Simulation summary

Q: What does r2SCAN molecular dynamics give for the recoil ejection of HfBr2 from the surface of initially bare monoclinic HfO2(-111), then modified (O replaced by 2 Br: 0.8 per nm²) (kick along the outward normal to the group HfBr2 as a whole with ligands that it shared with its neighbours, which has 5 Hf-O and 3 Br-Hf bonds to the surface and whose Hf lies 1.98 Å below the highest atom, 1.31 nm² cell at 0 K) (remark: not checked against measurements)?
A: The outward translational energy of desorbed HfBr2O (estimated, 18.18 eV recoil) is 0.58 eV, the outward translational energy of desorbed HfBr2O (estimated, 19.62 eV recoil) is 1.81 eV and the outward translational energy of desorbed HfBr2O (estimated, 27.57 eV recoil) is 8.50 eV.